Simulation summary

At the r2SCAN level, Na$_3$AsS$_4$ (I-42m, No. 121) shows a m$_h$* (harmonic average over directions) of 1.887 m₀.